DFT results

When Ta2W2S7Te (P3m1) is calculated with vdW-DF3-opt1, the volume is 19.3 Å³ per atom. We ran MACE-MPA-0 (machine-learned potential) on HfRu2NiGe2 (P-4m2, tetragonal) and found that its volume is 15.3 Å³ per atom. When NiPt2Cu3 (Pmmm, orthorhombic) is calculated with HSE12s (remark: doubtful; without LO-TO splitting), the highest zone-center phonon is 220 cm⁻¹. When RuO4 (ruthenium(VIII) oxide) (C2/c, monoclinic) (at 3 GPa) is calculated with SCAN (remark: doubtful), the hole mass (harmonic mean over directions) is 2.268 m_e. We ran PBEsol on Sc3NiGa3Ge2 (P-62m, hexagonal) and found that its volume is 16.4 Å³ per atom. When Na2InScSe4 (I-4, tetragonal) is calculated with N12-SX (remark: doubtful: it relaxed to a cell whose proportions differ from the given one's by over 8%), the calculated smallest direct gap is 3.405 eV. We ran PET-OMat-S (machine-learned potential) on Ni8PdAuSn2 (P-1, triclinic) and found that its volume is 13.2 Å³ per atom. When Hf6GeAs2 (P-62m) (P-62m order with 42% unlike pairs) is calculated with r2SCAN, the volume is 19.1 Å³ per atom. We ran PBEsol on Rh2AgGe (Pm-3m) and found that its longitudinal speed of sound in a polycrystal is 4.875 km/s, its transverse speed of sound in a polycrystal is 2.165 km/s and its elastic Debye temperature is 299.2 K. We ran PBEsol on NpP (neptunium monophosphide) (P6_3/mmc, hexagonal) and found that its volume is 21.2 Å³ per atom. We ran r2SCAN on TaW3C2N2 (Cm, monoclinic) (-0.8% uniaxial strain along [001]) and found that its lattice constant a is 7.615 Å, its lattice constant b is 2.923 Å, its lattice constant c is 7.555 Å, its density is 15.60 g/cm³, its mean distance to the nearest neighbour is 2.185 Å and its shortest distance from C to its first shell of neighbours is 2.174 Å. We ran PBEsol+DMFT on PdAu2 (Cmcm, orthorhombic) and found that its largest lasting moment of a d shell in the paramagnet is 0.018 μB, its largest instantaneous moment of a d shell is 0.628 μB and its mass enhancement of the quasiparticles is 1.023.